Compound	System	Functional	Remark	¹⁷O quadrupole coupling constant (C_Q) [MHz]
InGaZnO4 (amorphous, quench rate = 3 K/ps)	O atom (bonded to 4 In; 3.32 Å from the defect) at interstitial H (charge +1; as a hydroxyl; nearest metals Ga at 2.5 Å, Ga at 2.6 Å, In at 2.6 Å, In at 2.7 Å and In at 2.7 Å)	HSE06 on r2SCAN geometries	such values missed their lab check; a learned potential made the glass	1.99